Simulation summary

film of MgAg(110) on GdVO4(100) / r²SCAN+rVV10 with HSE06 band edges (remark: this method failed a lab check: a barrier's change between two metals on one substrate; 4f levels left out) / electron barrier 0.40 eV / hole barrier 4.06 eV